DFT results

compound & symmetry & case & theory & remark & result \\
\hline
zircon-type dysprosium arsenate(1 1 0) & - & 5.0 Å film & DFT (PBEsol) & - & mean NN distance 1.794 Å; separation of the film's two opposite outermost atomic planes 4.443 Å \\
La$_8$GeSe$_7$ & I4/mmm, #139 & - & DFT (r2SCAN) & - & cell length a 8.675 Å; cell parameter along the c axis 12.27 Å \\
SnMn$_2$ZnO$_6$ & R3, #146 & - & HISS & - & calculated electronic gap between occupied and empty levels 1.662 eV; largest local magnetic moment (spin contribution) 4.279 μ_B \\
CrInO$_3$(0 0 1) & Pnma, #62 & 10.3 Å film & r2SCAN+rVV10 & not the ground state & total magnetic moment per atom 0.60 μB per atom \\
MnV$_2$Br$_6$ & C2/m, #12 & neutral Mn on the vanadium site (Mn$_{V}$), 27-atom cell & DFT (r2SCAN) & not the ground state & net μ$_{spin}$ per cell 35 μ_B; largest local magnetic moment (spin contribution) 4.619 μ_B \\
Sr2AgAuBi2 & P-4m2 & - & SevenNet-l3i5 (machine-learned potential) & - & cell volume per atom 31.0 Å³ per atom \\
Ni$_3$Co$_3$Si$_4$ & Pmm2, #25 & Pd on the Ni site (Pd$_{Ni}$) (next to 2 Co, 3 Ni and 6 Si), 1 in 12 & hybrid DFT (HSE06) & - & mean density of states in a window of roughly ±0.4 eV centred on E$_F$ 0.235 states/eV per atom; spin polarization near the Fermi level -1.45 %; net μ$_{spin}$ per cell 17.58 μ_B; largest local magnetic moment (spin contribution) 1.896 μ_B \\
Pd$_4$SiP & I4$_1$/amd, #141 & - & DFT (r2SCAN) & - & calculated band gap E$_g$ 0.00 eV \\
NbSrNO$_2$ & P4mm, #99 & Si on the N site (Si$_{N}$), 1 in 8 & MACE-MPA-0 (machine-learned potential) & - & ΔE$_{sub}$ 4.52 eV \\
MnSb$_4$Se$_7$ & C2/m, #12 & As on the Se site (As$_{Se}$) (next to 1 Mn and 3 Sb), 1 in 21 & DFT-LDA & not the ground state & net μ$_{spin}$ per cell 14 μ_B; largest local magnetic moment (spin contribution) 4.483 μ_B \\
Al$_3$Co$_4$Ge & Pmmm, #47 & neutral Ge on the Al site (Ge$_{Al}$) (next to 6 Al and 8 Co), 32-atom cell & PBEsol+DMFT & - & maximum dynamically screened moment of a d shell in the paramagnetic state 0.311 μ_B; maximum instantaneous local moment of a d shell 1.346 μ_B \\
ZnCdMg$_2$S$_4$ & I-42m, #121 & Hg on the Cd site (Hg$_{Cd}$), 1 in 5 & hybrid DFT (HSE06) & - & ΔE$_{sub}$ 1.07 eV \\
Al$_3$ZnTi$_2$(1 0 0) & Cmmm, #65 & 3.8 Å film & HSE12s & - & calculated band gap E$_g$ 0.00 eV \\
Al$_{10}$Cu$_2$Mo$_3$W & Cmmm, #65 & neutral Al vacancy (V$_{Al}$) (next to 6 Al, 2 Cu, 3 Mo and 1 W), 32-atom cell, from the pure elements & r2SCAN+SOC & doubtful: it includes the strain energy of another functional's geometry & formation energy E$_f$ 3.28 eV \\
AlGa$_4$La(1 1 0) & Cmcm, #63 & 12.9 Å film & DFT (r2SCAN) & - & mean NN distance 2.671 Å; separation of the film's two opposite outermost atomic planes 11.47 Å; minimum nearest-neighbour distance 2.509 Å \\
Y3Co2Sn3 & C2/m & (010) surface, 4.3 Å film & DFT (r2SCAN) & - & electron work function 4.13 eV \\
Ce2Pd2Cd & P4/mbm & - & DFT (PBEsol) & - & mean density of states in a window of roughly ±0.2 eV centred on E$_F$ 2.826 states/eV per atom; spin polarization near the Fermi level 54.62 %; largest local magnetic moment (spin contribution) 0.478 μ_B \\
La6RhSn2 & P-62m & (10-10) surface, 7.3 Å film & DFT (PBEsol) & - & specific surface energy 1.00 J/m² \\
Nb$_3$TaTi & C2/m, #12 & - & DFT (r2SCAN) & - & mean density of states in a window of roughly ±0.2 eV centred on E$_F$ 1.427 states/eV per atom \\
Ti$_2$PS$_2$ & R-3m, #166 & nanosheet, 1 layer & r2SCAN+D3(BJ) & - & electron work function 5.69 eV \\
Al$_2$InC(10-10) & P6$_3$/mmc, #194 & 8.1 Å film & hybrid DFT (HSE06) & - & mean density of states in a window of roughly ±0.2 eV centred on E$_F$ 0.077 states/eV per atom \\
GaRhFeRu(1 1 0) & F-43m, #216 & 6.3 Å film & hybrid DFT (HSE06) & - & calculated band gap E$_g$ 0.00 eV \\
Zn3S2Se & P31m & Sb substituting for Zn (next to 4 S), 16.7% Sb & DFT-LDA & doubtful: the cells may be in different spin or electronic states, so their differences needn't come from the stated change & net μ$_{spin}$ per cell 0.000 μ_B; largest local magnetic moment (spin contribution) 0.000 μ_B \\
Ru$_5$Cr & Cm, #8 & - & r2SCAN+rVV10 & - & mean density of states in a window of roughly ±0.4 eV centred on E$_F$ 0.865 states/eV per atom \\
CuSrP(11-20) & P-6m2, #187 & 6.1 Å film & hybrid DFT (HSE06) & - & conduction band minimum below the vacuum level 2.89 eV \\
CdMgO$_2$ & Pmmn, #59 & neutral O vacancy (V$_{O}$) (next to 4 Cd and 2 Mg), 32-atom cell, from the pure elements & DFT (r2SCAN) & - & formation energy E$_f$ 3.98 eV \\
Al$_2$InAs$_3$ & Pmn2$_1$, #31 & Ga on the In site (Ga$_{In}$), 1 in 4 & HSE12s & - & calculated width of the largest electronic gap close to E$_F$ 1.766 eV; calculated electronic gap between occupied and empty levels 1.766 eV \\
CrAl3 & P63/mmc & (0001) surface, 6.8 Å film & hybrid DFT (HSE06) & doubtful: it includes the strain energy of another functional's geometry & specific surface energy 0.98 J/m² \\
Ga$_2$Zr$_8$BC & P422, #89 & - & DFT (PBEsol) & - & calculated band gap E$_g$ 0.00 eV \\
CsBi2Br7 & P-1 & Pb substituting for Bi (site 2 of 2), 1 in 8 & DFT (PBEsol) & - & net μ$_{spin}$ per cell 1 μ_B; largest local magnetic moment (spin contribution) 0.166 μ_B \\
Zn$_3$CdS$_3$Se & P3m1, #156 & neutral interstitial O (O$_{i}$), 32-atom cell & DFT (r2SCAN) & - & max. displacement of host atoms 0.553 Å \\
Ca5InGa2 & Fmmm & neutral Ca-on-In antisite, 32-atom cell & DFT (r2SCAN) & - & mean density of states in a window of roughly ±0.4 eV centred on E$_F$ 0.775 states/eV per atom \\